Calculated properties

Ca2MgIn2 [C2/m]; r²SCAN; states at the Fermi level per eV per atom of its element (Ca 3d): 0.42; states at the Fermi level per eV per atom of its element (In 5s): 0.029; states at the Fermi level per eV per atom of its element (In 5p): 0.75
IrPtZn<sub>6</sub> [Pmm2, no. 25]; r²SCAN; permittivity at 633 nm (ε1): -8.1; permittivity at 633 nm (ε2): 19